Simulation summary

formula & symmetry & case & functional & ⁶⁹Ga quadrupole coupling constant [MHz] & Voronoi spin population of the atom [electrons] \\
\hline
wurtzite GaN & P6_3mc & sulfur–vacancy complex (S_N–V_Ga), charge 0, spin 1, about C1 symmetry, nucleus: Ga with 4 N at 1.93 to 1.95 Å, 1.93 Å from the atom with the most spin & DD-PBE0 on HSE06 geometries & 9.58 & -0.004 \\